We ran r2SCAN on Li2InSn2 [I4/mmm] and found that its enthalpy of formation is -0.17 eV per atom. When Cd(IO3)2 [Pca21] is calculated with r2SCAN, the enthalpy of formation is -0.59 eV per atom. We ran r2SCAN on KHg(CO3)F [P-6] and found that its enthalpy of formation is -1.60 eV per atom. We ran r2SCAN+rVV10 on chalcopyrite AuInTe2 and found that its enthalpy of formation is -0.24 eV per atom. When cesium hexachloroplumbate(IV) (Cs2PbCl6) [Fm-3m] is calculated with r2SCAN+rVV10, the enthalpy of formation is -1.69 eV per atom. When Ba2ZnMoO6 [P-3m1] is calculated with HSE06, the enthalpy of formation is -2.22 eV per atom. We ran r2SCAN+D3 on ammonium trifluoroberyllate (NH4BeF3) [P21/c] and found that its enthalpy of formation is -1.82 eV per atom. When potassium dichloroargentate (KAgCl2) [Pmn21] is calculated with r2SCAN, the enthalpy of formation is -1.41 eV per atom. We ran r2SCAN+rVV10 on La4CTe4 [P-43m] and found that its enthalpy of formation is -1.45 eV per atom. When AcTh2 [P-3m1] is calculated with r2SCAN, the enthalpy of formation is 0.11 eV per atom. We ran r2SCAN on K2NiP2 [Cmcm] and found that its enthalpy of formation is -0.58 eV per atom. When Sc2NbVN4 [P-6m2] is calculated with r2SCAN+rVV10, the enthalpy of formation is -1.85 eV per atom.